First-principles data

With r2SCAN, we obtain for Cl$_3$H$_{20}$N$_3$Si$_4$ (P2, monoclinic) a net spin moment of 0.0 μB per atom.
With PBEsol, we obtain for lithium strontium magnesium phosphide (LiSr$_2$Mg$_7$P$_2$) (P4/nmm, tetragonal) a net spin moment of 0.0 μB per atom.
With r2SCAN, we obtain for lithium beryllium phosphide (LiBe$_2$P$_2$) (P$\bar{3}$m1, trigonal) a net spin moment of 0.0 μB per atom.
Calculations on the Lu-Ni-Cd compound LuNiCd$_4$ (Cmcm, orthorhombic) with r2SCAN yield a net spin moment of 0.0 μB per atom.